Simulation summary

At the r2SCANh level, GeSb4Se4 (P-3m1) shows a volume of 28.9 Å³/atom.
According to r2SCAN, monoclinic Ga3IrY3 (C2/m) has a ratio of the two largest principal plasma energies (smaller/larger) of 0.69, a solar absorptance of a flat surface of 49 %, a visible light transmittance of a film 10 nm thick of 31 %, a −Re(ε)/Im(ε) at a wavelength of 633 nm of 0.00, an optical reflectivity at a wavelength of 633 nm of 47 % and a reflectance contrast between polarisations at 633 nm of 5 points.
According to r2SCAN, TaMn2 (P63/mmc) has a net magnetization of 0.00 μB per atom.
At the HSE06 level, tetragonal Sr2GaTaO6 (strontium gallium tantalate) (I4/m) shows a calculated E_g^dir of 5.74 eV, a density ρ of 7.08 g/cc and an E_hull (compound itself excluded from the hull) of -16 meV atom⁻¹.
According to Boltzmann equation in r2SCAN+rVV10, with Ga's mass set to 114.8, Ga2TeS2 (I41md) (temperature: 300, mass of: Ga, mass: 114.8) has a coherence fraction κ_C/(κ_P + κ_C) at 300 K from r2SCAN BTE calculations with one element's mass modified of 1.81 %, a r2SCAN BTE 4ph share of heat-carrying phonon scattering at T = 300 K with mass substitution on one element of 11.7 %, a phonon mean free path at 50% cumulative lattice thermal conductivity at 300 K (BTE, r2SCAN, one element's mass changed) of 128.0 nm, a lattice thermal conductivity along the a axis at 300 K from the Boltzmann transport equation in r2SCAN with the atomic mass of one element changed of 4.24 W/(m K), a b-axis lattice thermal conductivity at 300 K (BTE, r2SCAN) with the atomic mass of one element changed of 4.24 W/(m K) and a r²SCAN Boltzmann transport lattice thermal conductivity κ_lat along c at 300 K with an artificial mass for one element of 4.38 W/(m K).
According to r2SCAN+rVV10, cubic boron arsenide(331) (remark: may be polar) has an E_surf of 2.11 J m-2.
According to r2SCAN+rVV10, hexagonal AsKSn (P6_3mc) has a net magnetization of 0.00 μB per atom.
According to r2SCAN, rhombohedral AsInO3 (R3m) has an electronic part of the relative permittivity at the r²SCAN level of 3.54.